clean RuAl(110) slab, surface Ru atom (bonded to 6 Al and 4 Ru, and to S of the adsorbate; 0.1 Å above the adsorbate-free surface's top heavy atom; one of 2 alike) beside intact adsorbed MeSH, coverage 1.00 per nm²; r2SCAN ΔSCF on r2SCAN+rVV10 geometries (remark: its lab check passed, but had no case like this; at best metastable, as a reacted form is lower); Ru 3d5/2 binding energy shift relative to the substrate peak: 0.23 eV; initial-state contribution to the Ru 3d5/2 core-level shift relative to the substrate peak: 0.30 eV; screening component of the substrate-referenced ruthenium 3d5/2 binding-energy shift: -0.07 eV